First-principles data

4H-carborundum, scandium–carbon defect pair (Sc_Si–Cᵢ), quasi-cubic Si site, spin moment 0 μB in charge state +1 and 1 μB in charge state 0 / r²SCAN (remark: such values missed their lab check) / emission linewidth at 0 K for electron capture by the +1 charge state 0.38 eV / 0 K emission peak width (FWHM) for capture of a VBM hole by the 0 charge state 0.42 eV
elemental silicon-I, nitrogen–nickel defect pair (N_Si–Niᵢ), spin-polarized, total moment 1 μB at charge state 0 and 0 μB at charge state -1 / HISS (remark: such values missed their lab check) / emission linewidth at 0 K for electron capture by the 0 charge state 0.14 eV / 0 K emission peak width (FWHM) for capture of a VBM hole by the -1 charge state 0.13 eV
α-aluminium oxide, substitutional mercury on the aluminum site, spin-polarized, total moment 1 μB at charge state 0 and 0 μB at charge state -1 / r²SCAN (remark: such values missed their lab check) / emission linewidth at 0 K for electron capture by the 0 charge state 0.57 eV